Task: estimate the DFT (PBEsol) result for U2RuC2 [I4/mmm].
Answer: density of states within about 0.2 eV of the Fermi level 1.559 states/eV per atom, spin polarisation near the Fermi level 10.49 %, elastic constant C11 290.5 GPa, elastic constant C12 194.0 GPa, elastic constant C13 105.5 GPa and elastic constant C33 409.6 GPa

Q: What does PET-OMat-S (machine-learned potential) give for Pb3STe2 [#71] (+1.5% biaxial strain in the (010) plane)?
A: The volume is 33 Å³/atom.

Task: estimate the MACE-MPA-0 (machine-learned potential) result for Ti4InP3 [#194].
Answer: energy of formation -0.9 eV/atom

Q: What does r2SCAN+D3(BJ) give for C11H15CuCl2N2O2 [#1] (remark: doubtful: the result may have an error that comes from the set-up or the analysis)?
A: The mean electron mass is 7.78 m_e.

Q: What does DFT (PBEsol) give for ScSiGeTaO8 [#119] (+1.6% biaxial strain in the (001) plane)?
A: The volume is 11 Å³/atom.

Q: What does r2SCAN meta-GGA give for ordered HgSe0.8Te0.2 [#156]?
A: The volume is 31 Å³/atom.

Task: estimate the MACE-MPA-0 (machine-learned potential) result for NiCo2HfO6 [#146] (+1.6% biaxial strain in the (0001) plane).
Answer: energy relative to the unstrained cell 4.367 meV/atom and mean in-plane stress, positive in tension 4.142 GPa

Task: estimate the MACE-MPA-0 (machine-learned potential) result for Nb4ZrC3 [#194].
Answer: volume 14 Å³/atom

Q: What does DFT (PBEsol) give for YRu3AlBi [#187]?
A: The computed band gap is 0.0 eV.

Q: What does HSE06 hybrid DFT give for calcium fluosilicate [#148] (+2% uniaxial strain along [0001])?
A: The onset of strong absorption (10 per μm) is 10.97 eV, the reflectance at 589 nm is 1.702 %, the refractive index at 589 nm is 1.300, the extinction coefficient at 589 nm is 0.000, the refractive index at 193 nm is 1.337 and the extinction coefficient at 193 nm is 0.000.

Task: estimate the rev-vdW-DF2 result for Sc2Si4O11 [#2] (at 6 GPa).
Answer: hole mass (harmonic mean over directions) 2.246 m_e

Q: What does HSE06 hybrid DFT give for Ir2TiGa [#225] (on the lattice of Ir2ZnGa)?
A: The density of states within about 0.2 eV of the Fermi level is 0.736 states/eV per atom and the mean Fermi velocity is 3.631 10⁵ m/s.